{"compound": "GaAs", "system": "Pt incorporated on the Ga sublattice", "method": "DD-RSH-CAM", "remark": "unreliable, as a larger cell changes the relaxation energy greatly", "mean phonon energy (electron capture at charge 0) [meV]": 20}